{"formula": "rock-salt CaSe", "case": "+1.2% uniaxial strain along [111]", "xc": "PBE0", "calculated smallest direct gap [eV]": 4.805, "measured": "unstrained CaSe (NaCl structure, Fm-3m): smallest direct gap = 4.9 eV (2 K, at X)"}
{"formula": "In3BN4", "sg": "Pm", "xc": "r2SCAN", "calculated smallest direct gap [eV]": 0.457}